Mg on Si's site next to P on Si's site in 4H-SiC [P63mc] (4H polytype, charge -1, C1 symmetry, atom: the defect's P, with 4 C as neighbours) was studied in r2SCAN meta-GGA, where its single-atom (Einstein) wavenumber (stiffest axis, with all other atoms held) equals 563 cm-1, its single-atom (Einstein) wavenumber (middle axis, with all other atoms held) equals 503 cm-1 and its single-atom (Einstein) wavenumber (softest axis, with all other atoms held) equals 498 cm-1.